Compound; Space group; Case; Functional; Result; measured
W3NbPt4; I4/mmm, #139; -; PET-MAD-S 1.6 (machine-learned potential); bulk modulus B_0 266 GPa; -
layered hexagonal MoMgN2; -; uniaxially strained by +1% along [0001]; hybrid DFT (HSE06); "calculated lowest direct bandgap 2.484 eV; elastic strain energy 1.603 meV/atom; uniaxial stress σ (positive in tension) 5.412 GPa"; -
Ge3Te; P4/mmm, #123; -; DFT-PBEsol; average volume per atom 22.3 Å^3/atom; -
RbCsTe; P4/nmm, #129; biaxial ε_∥ = +3%, (001) plane; PBEsol+D3(BJ)-ATM; calculated lowest direct bandgap 1.974 eV; -
ZrAg2Cl6; R-3, #148; -; r2SCAN+rVV10; average volume per atom 24.1 Å^3/atom; -
InBiO2S; P4mm, #99; -; r2SCAN+D3(BJ); formation energy -1.33 eV atom⁻¹; -
AlGa2In2As3P2; Cm, #8; -; r2SCAN+D3(BJ); m_e* 0.09 m0; -
GaZnCuTi; Pmmm, #47; -; HSE12s; "DOS near E_F (about ±0.2 eV) 0.524 states/eV per atom; mean carrier speed at the Fermi energy 4.694 10⁵ m/s"; -
Zr4S5Te3; P3m1, #156; -; r2SCAN+D3(BJ); calculated electronic band gap 0.00 eV; -
VMoWC3; P-6, #174; -; PET-OMat-S (machine-learned potential); softest optical mode frequency at q = 0 (negative if unstable) 206.6 1/cm; -
SrLa2HfO6; R3; -; DFT (r2SCAN); "C13 68.03 GPa; C33 118.8 GPa; C44 48.64 GPa; Voigt-Reuss-Hill Poisson ratio ν_VRH 0.307; isotropic aggregate V_P 5.150 km s⁻¹; speed of sound (shear waves, polycrystal) 2.718 km s⁻¹"; -
Ca2SrF6; P-31m, #162; -; vdW-DF3-opt2; calculated electronic band gap 6.54 eV; -
AlIn2Sc2N5; R-3m, #166; at 3 GPa; DFT (r2SCAN); average volume per atom 11.2 Å^3/atom; -
Zn3STe2; P6_3mc, #186; -; hybrid DFT (HSE06); m_e* 0.18 m0; -
MgLaAl2; P4/mmm; -; optB88-vdW; formation energy -0.29 eV atom⁻¹; -
InSeI; C2/m; -; rVV10; largest normal-mode wavenumber at the simulation cell's Brillouin-zone center 205.1 1/cm; -
zinc-blende AlAs; F-43m; -; DFT (r2SCAN); "Voigt-Reuss-Hill Poisson ratio ν_VRH 0.253; hardness (Vickers, empirical estimate) 6.824 GPa; isotropic aggregate V_P 6.080 km s⁻¹; speed of sound (shear waves, polycrystal) 3.495 km s⁻¹; Debye temperature from elastic constants 407.1 K"; Poisson's ratio 0.27, Vickers hardness 5 GPa (zincblende), longitudinal speed of sound 5.7 km/s (approximate, derived from GaAs/AlAs superlattice line frequencies with elastic model, along growth axis, Raman folded acoustic phonons), Debye temperature 417 K (cubic, 300 K)
Al2SbBi; I-42d; -; DFT (LDA); softest optical mode frequency at q = 0 (negative if unstable) 51.73 1/cm; -
L10 PtV; -; (100) biaxial strain, ε_∥ = +4.5%, ε_⊥ = 0; PET-OMat-S (machine-learned potential); softest optical mode frequency at q = 0 (negative if unstable) 119.3 1/cm; -
Rh; P63/mmc; -; PBEsol+DMFT; "largest persistent d-electron local moment in the paramagnet 0.150 μ_B; largest instantaneous d-electron local moment 1.330 μ_B; effective mass enhancement 1.235"; -
CaSrO2; P4/mmm, #123; -; DFT (r2SCAN); average volume per atom 15.6 Å^3/atom; -
Hf4N2AsTe; P-6m2, #187; -; r2SCAN+D3(BJ); formation energy -1.31 eV atom⁻¹; -
Pd; Fm-3m, #225; uniaxially strained by +1.6% along [111]; GFN1-xTB (tight binding); "elastic strain energy 0.415 meV/atom; uniaxial stress σ (positive in tension) 0.811 GPa"; -
IrRbS2; R-3m, #166; -; PET-MAD-S 1.6+D3(BJ) (machine-learned potential); bulk modulus B_0 80 GPa; -